formula  symmetry  case  functional  remark  result  experimental value
BaAgSbSe3  P2_1/m  (110) surface plane, slab thickness = 11.3 Å  optPBE-vdW  -  E_vac − E_VBM 4.48 eV  -
perovskite gadolinium orthochromite  -  (001) surface plane, slab thickness = 10.5 Å  r2SCAN  not the ground state  net magnetic moment μ 2.00 μB per atom  -
BaSr2Pd  Cmcm  (001) surface plane, slab thickness = 15.5 Å  HSE12s  -  E_vac − EF 2.45 eV  -
Pd3Te  I-4  (110) surface plane, slab thickness = 14.4 Å  HSE03  -  computed band gap Eg 0.00 eV  bulk Pd3Te (phase not stated): band gap 0 eV (a metal, no gap)